{"compound": "first transition state in the aqueous cleavage of the Ti-O bond of Ti(OH)3-OTi(OH)3 (a cluster model of TiO2) by two HF", "system": "3 further explicit waters, etchant at 1 mol/L, its parts already together, a path on which the metal first binds the new group; at this point: Ti-F forms", "method": "ωB97M-V/SMD//B3LYP-D4", "Ti-F Wiberg bond order (forming bond)": 0.08}